Calculated properties

molybdenum carbide MoC (No. 187), H trapped at a vacancy of C, hydrogen with 6 Mo and 8 C in its coordination shell
functional: RPBE on rescaled r²SCAN geometries
remark: not checked against measurements
binding energy of interstitial hydrogen to the vacancy excluding ZPE (positive for attraction): 0.56 eV
trapping energy of interstitial hydrogen at the vacancy (positive if trapping is favourable, including r2SCAN zero-point energy): 0.70 eV

titanium nitride Ti2N (No. 136), oxygen interstitial migration, top of the minimum-energy path for diffusion along [001], 4 Ti in the first coordination shell of O
functional: r2SCAN
remark: rough, from a coarse k-mesh
relaxation volume: 3.4 Å³

CHCHC* → CHC* + CH* on Ni-terminated δ-Ni2Si(100) (lattice parameters b < a < c)
functional: harmonic transition-state theory on rev-vdW-DF2
remark: this method missed its lab check on barriers
log10 of the forward rate coefficient in s⁻¹ at 200 °C: -6.1
log10 of the forward rate coefficient in s⁻¹ at 300 °C: -2.6
log10 of the forward rate coefficient in s⁻¹ at 400 °C: -0.1
log10(k_rev/s⁻¹) at 300 °C, per site at unit coverages: 5.6

polar orthorhombic (Pca21) Hf0.5Zr0.5O2 with Al on 12.5% of the cation sites and W on 6.25% of the cation sites, stress-free, one quasi-random Hf13Zr13Al4W2O64 cell
functional: LDA
remark: not checked against measurements
orientationally averaged ε∞: 5.36

one Cu adatom on the Mo(110) surface biaxially compressed by 3%
functional: transition-state theory on PBEsol with r²SCAN+rVV10's prefactor
remark: not checked against measurements
surface-diffusion hop rate per path, lowest-barrier direction, 25 °C: 6.2e+07 s⁻¹
surface-diffusion hop rate per path, lowest-barrier direction, 100 °C: 4.5e+08 s⁻¹
surface-diffusion hop rate per path, lowest-barrier direction, 250 °C: 4.3e+09 s⁻¹
surface-diffusion hop rate per path, lowest-barrier direction, 400 °C: 1.5e+10 s⁻¹

Si (No. 227), recoiling Si atom, primary knock-on atom with 4 bonds to Si, given 20.6 eV of kinetic energy along [-0.17 -0.23 1], 39° from head-on with a bonded neighbor, aimed 1.5 Å wide of the Si atom 1.8 Å ahead, one 144-atom simulation at 0 K
functional: r²SCAN molecular dynamics
kinetic energy of the primary knock-on atom at 3.81 fs: 19.14 eV
kinetic energy of the primary knock-on atom at 4.79 fs: 18.31 eV
kinetic energy of the primary knock-on atom at 7.89 fs: 15.05 eV
kinetic energy of the primary knock-on atom at 11.34 fs: 12.15 eV
kinetic energy of the primary knock-on atom at 16.41 fs: 10.83 eV
kinetic energy of the primary knock-on atom at 24.32 fs: 10.23 eV

an isolated pair of neutral Fe and Tl atoms, lowest electronic state found, spin-unrestricted
functional: scalar-relativistic r²SCAN
expectation value of S² at a separation of 2.4 Å: 4.15

gas-phase dissociative ionization e⁻ + AlMe(NiPr2) → Al(NiPr2)⁺ + CH3 + 2 e⁻
functional: B2GP-PLYP-D3(BJ)//ωB97X-D3(BJ)
remark: not checked against measurements
Eth (thermochemical, 0 K): 8.97 eV

O substituting for one Mo atom at a depth of 4.1 Å in Si-terminated Mo3Si(110), O displaced from the lattice site after relaxation
functional: rev-vdW-DF2
remark: this method missed its lab check on pure metals
O_Mo defect formation energy with chemical potentials from gas-phase H2O minus H2 for O and the elemental solid for Mo: 2.70 eV

α-AlF3(01-12) at the pentacoordinated surface site, top Al atom (originally bonded to 5 F) carrying 3 hfac (the surface has 3 F fewer), simulation cell with a 1.92 nm² cross-section parallel to the surface
functional: r²SCAN+rVV10
remark: a state may be metastable
Bader atomic charge of Al: 2.67 e
combined Bader charge of the ligands: -2.63 e
displacement of the Al atom away from the surface: 1.50 Å
smallest bond length linking the aluminum atom to the surface: 1.76 Å
number of bonds still linking the Al atom to the surface: 3

Ni2Al3 intermetallic (No. 164), randomly placed Al vacancies, 20% of Al sites, equivalent to 12.0 per 100 total lattice sites
functional: LDA on PBEsol geometries
remark: the lattice partly rebuilt itself on relaxing; a cell changed shape, which a film might not allow
N(EF): 0.41 states/(eV atom)

Re2Al intermetallic (No. 139), randomly placed Re vacancies, concentration 9% on the rhenium sublattice, 6.2 per 100 sites overall, frozen ions, orientationally averaged
functional: PBEsol + Kubo-Greenwood
remark: not checked against measurements
ρ0: 144 uOhm cm
residual resistivity per unit defect concentration: 23 μΩ cm per % of sites

gaseous Ru(CO)(PH3), name: carbonyl(phosphine)ruthenium
functional: ωB97M-V without VV10//ωB97X-D3(BJ)
remark: not checked against measurements; a ground state's spin is unsure
rotationally averaged electronic polarisability in the static limit: 13.6 Å³

Nb at the (10-11)[1-210] symmetric tilt grain boundary in hcp Ru, one solute atom per 0.66 nm²
functional: r2SCAN
remark: not checked against measurements
surface segregation energy from a substitutional site in bulk Ru, solute left at its as-cleaved site (negative if bound): -0.21 eV

cobalt silicide CoSi2 (No. 225)
functional: RPBE on rescaled r²SCAN geometries
DOS_bulk(EF): 0.354 states/(eV atom)

C96H54 model of a-C:H at 36 at% H, one CH4 molecule, site of lowest insertion energy in one supercell, nearest atom of the unperturbed glass 2.8 Å from its center, tightest contact H–H 2.33 Å
functional: rev-vdW-DF2 on r²SCAN+rVV10 geometries
remark: not checked against measurements; the glass is a bond-switching model
binding energy of the dissolved species in the host (free gas as zero, negative if bound): -0.43 eV

amorphous In-Ga-Zn oxide (In:Ga:Zn = 5:1:3), Zn atom (with a share of the trapped electrons; neighbours O at 1.93, 2.13 and 2.35 Å; nearest metal In at 2.79 Å; 1.62 Å from the defect) at an O vacancy (charge 0; the missing O was bonded to 3 In and 1 Zn; nearest metals Zn at 1.6 Å, In at 2.0 Å, In at 2.2 Å, In at 2.4 Å and In at 3.6 Å)
functional: HSE06 ΔSCF on r²SCAN geometries
remark: not checked against measurements; a learned potential made the glass; it may ionize in a larger cell
ΔEB(Zn 2p) with respect to the pristine-film Zn average: 0.08 eV

gas-phase reaction Al(N(CH3)2)2F → Al(N(CH3)2)2 + F
functional: r²SCAN+rVV10//PBE0-D3(BJ)
remark: not checked against measurements
reaction enthalpy at 298 K: 653.9 kJ/mol

H-terminated Si0.75Ge0.25(001)-(2×1), pseudomorphically strained to Si (−1.0%), reaction BH3(g) + H* → BH2* + H2(g) (exchange with a surface group; the two bonds swap partners) at a surface Si atom, cell cross-section 2.36 nm² parallel to the surface
functional: r²SCAN+rVV10
remark: not checked against measurements; one random arrangement of the alloy; other bonds change too
net reaction energy including product desorption, from separated reactants to separated products: -0.15 eV

gas-phase reaction e + MoO2ClI → MoO2I + Cl⁺ + 2e
functional: B2GP-PLYP-D3(BJ)//ωB97X-D3(BJ)
remark: not checked against measurements
Eth (thermochemical, 0 K): 17.28 eV

the bcc Mo(110) / C11b MoSi2(110) junction, listed from the bottom up, matched at 10:4 surface cells, strained by up to 0.7%, each crystal's close-packed rows turned from the last one's by 4°
functional: r2SCAN
remark: this method missed its lab check; an idealized interface
Wad (MoSi2 on Mo): 4.27 J/m^2

polar orthorhombic (Pca2_1) Hf0.5Zr0.5O2, Gd on 6.25% of cation sites, Ce on 3.12% of cation sites, compensating O vacancies on 1.56% of O sites, cell relaxed to zero stress, single Zr15Hf14Gd2CeO63 SQS, lowest-energy polarization inversion path found with no imposed uniformity, 32 f.u.
functional: r²SCAN+rVV10
remark: not checked against measurements
ferroelectric switching barrier: 34.8 meV per formula unit

one Ar atom on free-standing graphene with a ten-atom hole (two fused rings) whose 8 rim atoms each carry one H
functional: RPBE-D3(0) on r²SCAN+rVV10 geometries
remark: r2SCAN+rVV10 missed its lab check on the few such cases measured; partly strain, at r2SCAN+rVV10's lattice constant
permeation transition-state energy relative to the gas phase: 0.030 eV
energy barrier Eb for crossing the membrane from the physisorption well: 0.15 eV

W (No. 229), Au on W's site at the coherent twin boundary on (112)
functional: r2SCAN
gold Bader net charge at the nearest site to the fault plane: -1.06 e
nearest-neighbor distance of Au on the site nearest the fault plane: 2.779 Å
net atomic charge of Au from Bader analysis, far from the fault: -1.06 e
Au nearest-neighbour distance far from the fault plane: 2.796 Å
relaxation volume Ω_rel in the bulk-like region distant from the fault: 1.4 Å³

hafnium oxide HfO2 (No. 137), lanthanum on the hafnium site
functional: DD-RSH-CAM
remark: less sure for a partly filled d or f shell; this method missed its lab check
ε(-/2-) − Ev: 6.53 eV
Ec − ε(-/2-): 0.79 eV

NiAl (CsCl prototype), Σ5 (310)[001] symmetric tilt GB, S on Ni site, lowest-energy site, one solute atom per 0.78 nm²
functional: r2SCAN
minimum S-Ni distance from the solute: 2.15 Å
minimum S-Al distance from the solute: 2.31 Å
atomic volume of the S solute (Voronoi): 12.4 Å³

hydrogenated amorphous silicon, with 10% H (modelled as H12Si108), reaction Si-Si + HF → Si-F + H-Si of one molecule with one Si-Si bond, at one 2.43 Å bond picked for a low product, with the attacked Si bonded to 4 Si, and the leaving Si to 4 Si at angles of 62°, 91° and 119° to the bond, before the molecule comes
functional: r²SCAN+rVV10
remark: a learned potential made the glass
atoms-in-molecules (AIM) charge on the Si undergoing attack: -0.12 e
QTAIM charge of the leaving Si atom: -0.11 e

Ta(CH3)3Cl2 adsorbed on the (110) facet of Al3Ta with Al as the terminating layer
functional: r²SCAN+rVV10//rev-vdW-DF2
remark: the same calculation in rev-vdW-DF2 missed its lab check on binding energies; an adsorbed state has a lower form, perhaps behind a barrier
harmonic ΔG_ads at 200 °C, 10 Pa: 0.71 eV
harmonic ΔG_ads at 300 °C, 10 Pa: 0.97 eV
harmonic ΔG_ads at 400 °C, 10 Pa: 1.22 eV

the gas-phase dissociation LaCl3(OMe2) → LaCl3 + Me2O
functional: B2GP-PLYP-D3(BJ)//ωB97X-D3(BJ)
remark: not checked against measurements
D_0: 1.31 eV

amorphous SiO2 surface bearing 4.1 OH per square nanometre, etch step (*O)2SiF2 + HF(g) + NH3(g) → (*O)SiF3 + *OH + NH3(g) (HF breaking the Si-O back bond, with NH3 as the proton's relay; once the site has reacted with 1 HF), site with one Si atom initially bonded to two F (1.57, 1.58 Å) and two O (1.59, 1.61 Å), 1.45 nm² surface cell
functional: ωB97M-V//r²SCAN+rVV10 with a CCSD(T) cluster correction
remark: not checked against measurements; one patch of a glass that a learned potential made; one site of one small amorphous model; the surface is metastable, as it has a lower form
co-adsorption energy of both molecules before reaction (negative if bound): -1.56 eV
reaction energy ΔE = E(separated products) − E(separated reactants): -0.57 eV
final-state energy before desorption, relative to the separated reactants: -1.10 eV
energy to desorb the gaseous product: 0.53 eV

Cu2Sb (P4/nmm), (001) top surface, current in that plane and perpendicular to [100], single crystal with fully diffuse surfaces
functional: r²SCAN + a Boltzmann size-effect model
remark: not checked against measurements; its bulk resistivity comes from a calculation that missed its lab check
film resistivity ρ at t = 5 nm, T = 295 K: 16.5 uOhm cm
film resistivity ρ at t = 10 nm, T = 295 K: 12.9 uOhm cm
film resistivity ρ at t = 20 nm, T = 295 K: 10.8 uOhm cm

gas-phase reaction Sn(OMe)4 + HF → SnF(OMe)3 + MeOH
functional: r²SCAN-D4//PBE0-D3(BJ)
remark: not checked against measurements
reaction enthalpy at 298 K: -36.5 kJ/mol